Calculated properties

Calculations on N2H4 adsorbed on fluorinated bixbyite Y2O3(111), with 3.1 bridging F per nm² (coverage 0.52 per nm², intact) with HSE06-D3//r2SCAN+rVV10 (remark: not checked against measurements) yield an E_ads (negative for stable adsorption) of -1.42 eV.

Calculations on HCHO on Ru(0001) with 5.9 preadsorbed C2H5 per nm² (slab cell with a surface area of 1.02 nm²) with optB88-vdW//rev-vdW-DF2 (remark: the same calculation in rev-vdW-DF2 missed its lab check on clean surfaces) yield an adsorption energy (negative values indicate binding) of -0.85 eV and a weakening of adsorption relative to the clean surface (positive if weaker) of 0.51 eV.

Calculations on adsorbed RhF6 on Rh(111) with preadsorbed Zn at 15.9 atoms/nm² (slab cell with a surface area of 1.01 nm²) with optB88-vdW//rev-vdW-DF2 (remark: the same calculation in rev-vdW-DF2 missed its lab check on clean surfaces; it may split as it lands) yield an adsorption energy (negative values indicate binding) of -5.51 eV.

With rev-vdW-DF2, we obtain for CH3CHO on the (001) face of Al/Cu-terminated η2-CuAl in the b < c < a setting (remark: this method missed its lab check) an adsorption energy (negative values indicate binding) of -1.95 eV and a formation energy (gas-phase references: CH4, H2O, H2) of 0.60 eV.

With RPBE-D3//r2SCAN+rVV10, we obtain for acetic acid adsorbed on GaN(0001), with three F for every four top Ga atoms (coverage 0.95 per nm², intact) (remark: not checked against measurements; the slab has an unscreened polarization field; a bond of the surface opens) an E_ads (negative for stable adsorption) of -1.76 eV.

With rev-vdW-DF2//r2SCAN+rVV10, we obtain for CF2 adsorbed on Si(111), with one F on each top Si atom (coverage 0.87 per nm², intact) (remark: not checked against measurements; an idealized termination; at best metastable, as a reacted form is lower in r2SCAN+rVV10) an E_ads (negative for stable adsorption) of -0.13 eV.

With HSE06-D3//r2SCAN+rVV10, we obtain for WCl5 adsorbed on aminated monoclinic HfO2(001), with 3.8 bridging NH2 and 3.8 bridging OH per nm² (coverage 0.95 per nm², intact) (remark: not checked against measurements; partly dissociated, with a bond stretched by over 18%; the surface is metastable, as it has a lower form) an E_ads (negative for stable adsorption) of -2.34 eV.

Calculations on SiH3N(CH3)2 adsorbed on the Si-terminated CoSi2(111) surface pre-covered by 9.0 Cl nm⁻² (slab cell with a surface area of 1.12 nm²) with rev-vdW-DF2 (remark: this method missed its lab check on clean surfaces; the surface itself rearranges; may include a further rebuilding of the surface) yield an adsorption energy (negative values indicate binding) of -0.41 eV.

Calculations on SiHMe3 adsorbed on Si0.5Ge0.5(100), with OH on each dimer's Si and H on its Ge, on alternate sides of the row (not dissociated, surface concentration 0.82E14 cm-2) with r2SCAN+rVV10 (remark: not checked against measurements; one random arrangement of the alloy; at best metastable, as a reacted form is lower in r2SCAN+rVV10) yield an E_ads (negative for stable adsorption) of -0.42 eV.

Calculations on aniline adsorbed on AlN(10-10), with one F on each top Al and one H on each top N (coverage 1.08 per nm², intact) with rev-vdW-DF2//r2SCAN+rVV10 (remark: not checked against measurements) yield an E_ads (negative for stable adsorption) of -0.75 eV.

Calculations on AlMe2(OiPr) adsorbed on hydroxylated wurtzite ZnO(0001), with 5.6 bridging OH per nm² (coverage 0.92 per nm², intact) with RPBE-D3//r2SCAN+rVV10 (remark: not checked against measurements; the slab has an unscreened polarization field; counts from the monomer, though the vapour can be largely dimers; a bond of the surface opens) yield an E_ads (negative for stable adsorption) of -2.78 eV.

With rev-vdW-DF2, we obtain for Cl adsorbed at the Si termination of IrSi(011) (b < a < c axis convention) in the presence of 8.9 pre-adsorbed Cl per nm² (slab cell with a surface area of 1.57 nm²) (remark: this method missed its lab check on clean surfaces) an adsorption energy (negative values indicate binding) of -2.65 eV and a weakening of adsorption relative to the clean surface (positive if weaker) of 1.00 eV.

With rev-vdW-DF2, we obtain for NbBr5 adsorbed on the Si-terminated (10-12) face of NbSi2 after preadsorption of 3.3 N(CH3)2 species per nm² (slab cell with a surface area of 1.53 nm²) (remark: this method missed its lab check on clean surfaces; the layer rearranges into a higher form than its reference, and a lower one may exist; it may split as it lands; the search may have missed a lower arrangement of the layer) an adsorption energy (negative values indicate binding) of -1.50 eV.

With optB88-vdW//rev-vdW-DF2, we obtain for AlH(CH3)2 adsorbed on Al/Ir-terminated IrAl(110) precovered with 3.9 Al per nm² (1.02 nm² cell) (remark: the same calculation in rev-vdW-DF2 missed its lab check on clean surfaces; it may split as it lands) an adsorption energy (negative values indicate binding) of -1.85 eV.

With r2SCAN+rVV10//rev-vdW-DF2, we obtain for MoI4 adsorbed on the Si-terminated Mo3Si(110) surface pre-covered by 7.4 Cl nm⁻² (slab cell with a surface area of 1.35 nm²) (remark: the same calculation in rev-vdW-DF2 missed its lab check on clean surfaces; the layer rearranges into a higher form than its reference, and a lower one may exist) an adsorption energy (negative values indicate binding) of -1.08 eV.

With rev-vdW-DF2//r2SCAN+rVV10, we obtain for MeOH adsorbed on bare 4H-SiC(11-20) (not dissociated, surface concentration 0.93E14 cm-2) (remark: the same calculation in r2SCAN+rVV10 missed its lab check; at best metastable, as a reacted form is lower in r2SCAN+rVV10) an E_ads (negative for stable adsorption) of -1.63 eV.

Calculations on adsorbed BH3 on Ir(211) with preadsorbed F at 12.8 atoms/nm² (slab cell with a surface area of 1.09 nm²) with RPBE//rev-vdW-DF2 (remark: the same calculation in rev-vdW-DF2 missed its lab check on clean surfaces; the layer rearranges into a higher form than its reference, and a lower one may exist) yield an adsorption energy (negative values indicate binding) of -1.16 eV.

Calculations on Ni(tmeda)Cl2 adsorbed on Al-terminated Ni2Al3(10-11) (tmeda: tetramethylethylenediamine) with RPBE//rev-vdW-DF2 (remark: the same calculation in rev-vdW-DF2 missed its lab check; may be bound too weakly, as this method favours another spin) yield an adsorption energy (negative values indicate binding) of -3.09 eV and a formation energy relative to Ni(s), CH4(g), NH3(g), HCl(g) and H2(g) of 3.74 eV.

Calculations on the N atom adsorbed on a clean rutile GeO2(110) slab (areal density of adsorbates: 0.93 nm⁻²) with ωB97M-V//r2SCAN+rVV10 (remark: not checked against measurements; depends on the slab's thickness) yield an E_ads (negative for stable adsorption) of -0.89 eV and an adsorption energy with respect to 1/2 N2(g) of 4.11 eV.

Calculations on SiMe3Cl adsorbed on α-quartz SiO2(10-10) with 7.6 vicinal silanols per nm² (not dissociated, surface concentration 0.76E14 cm-2) with rev-vdW-DF2//r2SCAN+rVV10 (remark: the same calculation in r2SCAN+rVV10 missed its lab check) yield an E_ads (negative for stable adsorption) of -0.39 eV.

Calculations on O3 on the GaAs(100)-(2×2):As-S dimer surface (not dissociated, surface concentration 0.78E14 cm-2) with rev-vdW-DF2//r2SCAN+rVV10 (remark: not checked against measurements; at best metastable, as a reacted form is lower in r2SCAN+rVV10) yield an E_ads (negative for stable adsorption) of -1.32 eV.

With rev-vdW-DF2, we obtain for atomic Br adsorbed on Al-terminated D023-ZrAl3(110) (remark: this method missed its lab check) an adsorption energy (negative values indicate binding) of -3.62 eV and a ΔEf [HBr(g)/H2(g) reference] of -1.94 eV.

Calculations on atomic I adsorbed on Al/Rh-terminated RhAl(110) precovered with 4.9 I per nm² (slab cell with a surface area of 1.01 nm²) with rev-vdW-DF2 (remark: this method missed its lab check on clean surfaces) yield an adsorption energy (negative values indicate binding) of -2.20 eV and a weakening of adsorption relative to the clean surface (positive if weaker) of 0.93 eV.

Calculations on AlI3 adsorption on Al-terminated θ-phase CuAl2(001) bearing 2.2 preadsorbed 1,1,1,5,5,5-hexafluoroacetylacetonate ligands per nm² (1.83 nm² cell, hfac: hexafluoroacetylacetonate) with rev-vdW-DF2 (remark: this method missed its lab check on clean surfaces; the surface itself rearranges; the layer rearranges into a higher form than its reference, and a lower one may exist; an adsorbed state may be short-lived; the layer has a lower arrangement that the search missed; the search may have missed a lower arrangement of the layer) yield an adsorption energy (negative values indicate binding) of -0.86 eV.